Compound & Case & Functional & Remark & Shortest adsorbate–surface Cl–Ti distance [angstrom] & Largest Si-Cl bond length change upon adsorption [angstrom] \\
\hline
chlorotrimethylsilane molecule adsorbed on the clean (100) face of TiC & associative (non-dissociative) adsorption at 0.82 nm⁻² & r²SCAN+rVV10 & at best metastable, as a reacted form is lower in r2SCAN+rVV10 & 2.83 & 0.027 \\